Calculated properties

- HfO2 (Pca21), La on Hf's site next to Zr on Hf's site, charge 0, spin 1/2, about C1 symmetry: DD-PBE0 on HSE06 geometries (remark: a lower, rearranged state exists; the electron may be partly the host's own) combined contribution of all hafnium atoms to the net spin magnetisation -0.02 electrons, combined contribution of all lanthanum atoms to the net spin magnetisation 0.03 electrons, combined contribution of all oxygen atoms to the net spin magnetisation 0.99 electrons, combined contribution of all zirconium atoms to the net spin magnetisation 0.00 electrons